First-principles data

We ran M08-SO on Na$_3$ScP$_2$O$_8$ [#12] and found that its calculated smallest direct gap is 9.651 eV.
We ran HSE06 on Sr$_2$NiZnN [#123] and found that its second-order elastic constant C$_{33}$ is 136.7 GPa, its second-order elastic constant C$_{44}$ is 28.40 GPa, its Poisson's ratio from the Hill-averaged bulk and shear moduli is 0.330, its polycrystalline P-wave velocity is 4.215 km/s, its aggregate shear-wave velocity V$_S$ is 2.125 km/s and its Θ$_D$ (elastic) is 256.4 K.
When L12 AuAg3 [Pm-3m] is calculated with rev-vdW-DF2, the frequency of the lowest Γ-point optical mode (negative values denote imaginary frequencies) is 101.7 cm-1.
We ran WC on LiCo$_2$GaSe$_4$ [#121] (remark: doubtful) and found that its directional harmonic mean hole mass ⟨1/m$_h$*⟩⁻¹ is 2.028 mₑ.
We ran PBEsol on NaCa$_3$Zn$_2$ [#99] (with the lattice vectors of SrCa$_3$Zn$_2$) and found that its average distance from each atom to its closest neighbor is 3.160 Å and its ⟨d$_{NN}$⟩ (Na site, 13-fold coordination) is 3.666 Å.
We ran PET-OMAD-S (machine-learned potential) on Ga$_3$AlAs$_4$ [#156] and found that its mean atomic volume is 22.8 A^3/atom.
We ran r²SCAN on Mo$_4$ZnC$_2$P [#187] (with the lattice vectors of Nb$_4$ZnC$_2$P) (remark: doubtful) and found that its resistivity ρ at 300 K is 103.1 micro-ohm cm.
We ran PET-MAD-S 1.6+D3(BJ) (machine-learned potential) on InGa$_4$As$_5$ [#160] (remark: without LO-TO splitting) and found that its highest-frequency Γ mode without LO–TO splitting is 277 cm-1.
We ran HSE06 on MoSi2-type Ti$_2$Pd (-2.25% [100] uniaxial strain, lateral dimensions fixed) and found that its calculated electronic band gap is 0.00 eV.
When Co4HfTiSi4 [Cmmm] is calculated with HSE06, the ΔE$_f$ is -0.54 eV per atom.
We ran PBEsol on lead diselenide [#140] ((001) plane strained biaxially by +0.75%) and found that its frequency of the lowest Γ-point optical mode (negative values denote imaginary frequencies) is -46.85 cm-1.
We ran r²SCAN on NbIr [#11] and found that its near-Fermi-level density of states (DOS, window half-width ≈ 0.2 eV) is 0.623 states/eV per atom, its average electron speed at the Fermi level is 5.047 10⁵ m/s, its direction-averaged ω$_p$ is 5.587 eV and its direction-averaged ρλ is 9.317 10⁻¹⁶ Ω m².